DFT results

TiCr5Al2 (P-4m2)
functional: PET-OMat-S (machine-learned potential)
formation energy per atom: -0.04 eV/atom

tetragonal NiPtGeSi (No. 99)
functional: TM
formation energy per atom: -0.43 eV/atom

orthorhombic RuCoTi2Ge2 (No. 26)
functional: mBEEF
formation energy per atom: -0.66 eV/atom

monoclinic NbZrS4 (No. 10)
functional: MS-B86bl
remark: doubtful: it includes the strain energy of another functional's geometry
formation energy per atom: -1.17 eV/atom

rhombohedral CdH12TeO9 (No. 146)
functional: LDA
remark: doubtful: it includes the strain energy of another functional's geometry
formation energy per atom: -1.31 eV/atom

monoclinic SiSe2 (No. 14)
functional: r²SCAN+rVV10
remark: doubtful: it includes the strain energy of another functional's geometry
formation energy per atom: -0.50 eV/atom
lab value: SiSe2 (phase not stated): formation enthalpy = -177.6 kJ/mol (single crystal, 298.15 K, fluorine combustion calorimetry)

tetragonal Zn4Sr2GeSi3 (No. 115)
functional: WC
formation energy per atom: -0.35 eV/atom

trigonal Nb6C (No. 162)
functional: LDA
formation energy per atom: 0.04 eV/atom

tetragonal In2La4O (No. 139)
functional: LDA
formation energy per atom: -1.17 eV/atom

tetragonal Tl2BeGeTe4 (No. 121), I-42m-type order, 33% pairs of dissimilar atoms
functional: r²SCAN
formation energy per atom: -0.24 eV/atom

orthorhombic In6PtNi3La (No. 38)
functional: r²SCAN
formation energy per atom: -0.40 eV/atom

tetragonal TiAlNaSe4 (No. 82)
functional: GGA-PBEsol
formation energy per atom: -0.90 eV/atom